Computed values

## o-hafnium(IV) oxide in Pca21, complex formed by titanium substituting for hafnium and zirconium substituting for hafnium (Ti_Hf–Zr_Hf), charge -2, spin 1, about C1 symmetry, nucleus: Zr with 7 O at 2.03 to 2.35 Å, part of the defect, 3.67 Å from the atom with the most spin
r2SCAN on HSE06 geometries results
remark: the electron may be partly the host's own
atomic spin population (Voronoi partitioning): 0.022 electrons

## elemental silicon, complex formed by the vacancy and the lithium interstitial (V_Si–Li_i), charge +1, spin 1, about C3v symmetry, nucleus: Si with 4 Si at 2.36 to 2.37 Å, 3.69 Å from the atom with the most spin, mean of 3 alike
HSE06 results
atomic spin population (Voronoi partitioning): 0.037 electrons
local s-channel spin population (PAW-sphere projection): 0.003 electrons
p-orbital spin population in the atom's PAW sphere: 0.014 electrons
d contribution to the site's PAW-sphere spin magnetisation: 0.001 electrons

## beta-Si3N4 in P63/m, Hg on Si's site, charge -1, spin 1/2, about Cs symmetry, nucleus: Si with 4 N at 1.66 to 1.75 Å, 4.17 Å from the atom with the most spin, mean of 2 alike
DD-PBE0 on HSE06 geometries results
atomic spin population (Voronoi partitioning): 0.003 electrons

## HfZrO4 in Pc, Sc on Hf's site, polar orthorhombic phase, Hf and Zr in alternate (001) planes, charge +1, spin 1, about C1 symmetry, nucleus: Hf with 7 O at 2.02 to 2.25 Å, 2.25 Å from the atom with the most spin
PBEsol on HSE06 geometries results
remark: a lower, rearranged state exists
atomic spin population (Voronoi partitioning): -0.010 electrons

## 3C-SiC in F-43m, W on Si's site, 3C polytype, charge +1, spin 1/2, about D2d symmetry, nucleus: W with 4 C at 1.99 Å, part of the defect and with the most spin
PBEsol on HSE06 geometries results
remark: not a gapped ground state in this method
atomic spin population (Voronoi partitioning): 0.517 electrons

## zinc-blende SiGe, complex formed by tin substituting for germanium and a missing silicon atom (Sn_Ge–V_Si), an ordered alloy, charge -1, spin 1/2, about Cs symmetry, nucleus: Sn with 3 Si at 2.73 Å and 3 Ge at 2.94 to 3.02 Å, part of the defect, 3.02 Å from the atom with the most spin
r2SCAN on HSE06 geometries results
remark: sensitive to the k-mesh
atomic spin population (Voronoi partitioning): -0.009 electrons

## hexagonal La2O3 in P-3m1, Al on La's site next to F on O's site, charge 0, spin 1/2, on the O site with 6 La at a mean 2.73 Å, about C1 symmetry, nucleus: La with 6 O at 2.34 to 2.94 Å and 1 F at 2.72 Å, with the most spin
DD-PBE0 on HSE06 geometries results
remark: the cell is far too small for this state
atomic spin population (Voronoi partitioning): 0.135 electrons

## germanium, complex formed by substitutional aluminum and substitutional nitrogen (Al_Ge–N_Ge), at the measured lattice, charge -1, spin 1/2, about Cs symmetry, nucleus: Ge with 4 Ge at 2.44 to 2.45 Å, 2.45 Å from the atom with the most spin, mean of 2 alike
r2SCAN on HSE06 geometries results
remark: this charge is never the stable one
atomic spin population (Voronoi partitioning): 0.042 electrons

## zinc monoxide, molybdenum substituting for zinc (Mo_Zn), charge +3, spin 1/2, about Cs symmetry, nucleus: Mo with 5 O at 1.79 to 2.16 Å, part of the defect and with the most spin
r2SCAN on HSE06 geometries results
atomic spin population (Voronoi partitioning): 0.780 electrons

## cubic Y2O3 in Ia-3, Al on Y's site, charge +1, spin 1/2, on the Y site with 6 O at a mean 2.28 Å, about C1 symmetry, nucleus: Y with 6 O at 2.23 to 2.39 Å, 2.23 Å from the atom with the most spin
PBEsol on HSE06 geometries results
atomic spin population (Voronoi partitioning): -0.011 electrons

## gallium monoarsenide, complex formed by boron substituting for gallium and the hydrogen interstitial (B_Ga–H_i), charge 0, spin 1/2, about C3v symmetry, nucleus: Ga with 4 As at 2.45 Å, 6.59 Å from the atom with the most spin, mean of 3 alike
HSE06 results
atomic spin population (Voronoi partitioning): 0.005 electrons
local s-channel spin population (PAW-sphere projection): 0.002 electrons
p-orbital spin population in the atom's PAW sphere: 0.002 electrons
d contribution to the site's PAW-sphere spin magnetisation: 0.001 electrons

## zircon-type hafnium(IV) silicate, complex formed by boron substituting for silicon and nitrogen substituting for oxygen (B_Si–N_O), charge -1, spin 1/2, about Cs symmetry, nucleus: Hf with 7 O at 2.11 to 2.36 Å and 1 N at 2.24 Å, 2.24 Å from the atom with the most spin
PBEsol on HSE06 geometries results
atomic spin population (Voronoi partitioning): -0.006 electrons

## zinc-blende InP in F-43m, P on In's site next to P on In's site, charge -1, spin 1/2, about C1 symmetry, nucleus: In with 4 P at 2.55 to 2.58 Å, 3.83 Å from the atom with the most spin
DD-PBE0 on HSE06 geometries results
remark: this charge is never the stable one
atomic spin population (Voronoi partitioning): 0.020 electrons

## monoclinic zirconium(IV) oxide in P21/c, lead substituting for zirconium (Pb_Zr), charge +1, spin 1/2, about C1 symmetry, nucleus: Pb with 7 O at 2.09 to 2.49 Å, part of the defect, 2.49 Å from the atom with the most spin
DD-PBE0 on HSE06 geometries results
atomic spin population (Voronoi partitioning): 0.000 electrons

## alpha-quartz SiO2 in P3221, Ga on Si's site next to Ga on Si's site, charge -1, spin 1/2, about C1 symmetry, nucleus: Si with 4 O at 1.59 to 1.62 Å, 3.4 Å from the atom with the most spin
DD-PBE0 on HSE06 geometries results
atomic spin population (Voronoi partitioning): 0.000 electrons

## sinoite (disilicon dinitride oxide), nickel substituting for silicon (Ni_Si), charge +1, spin 5/2, about C1 symmetry, nucleus: Si with 1 O at 1.61 Å and 3 N at 1.71 to 1.75 Å, 3.04 Å from the atom with the most spin, mean of 2 alike
r2SCAN on HSE06 geometries results
atomic spin population (Voronoi partitioning): 0.004 electrons